DFT results

| Compound | Case | Functional | Remark | Result |
|---|---|---|---|---|
| interstitial Mo in amorphous WO₃ | charge: +6, configurational average over supercells | r2SCAN meta-GGA | a learned potential made the glass | Bader charge of Mo in the initial-state minimum before the hop 2.80 e; total magnetic moment in the initial state of migration 0.0 μB; nearest-neighbor distance of Mo in the initial state of migration 1.71 Å; E_strain of the glass (initial state of migration) 12.23 eV |
| hydroxylated m-HfO₂(-111) with 2.3 terminal OH, 2.3 bridging OH and 2.3 H₂O per nm² | Mo atom (bonded to 2 O and 2 Cl, and to 2 O of the surface) of intact adsorbed MoO2Cl2, at a coverage of 0.76/nm² | r2SCAN on r2SCAN+rVV10 geometries | a bond of the surface opens; less sure, as electrons probably drifted into a level that the hole pulls down | Mo Bader charge (core-hole state, incl. hole charge) 2.29 e; adsorbate Bader electron gain in the core-hole state (overstates charge transfer) 0.52 |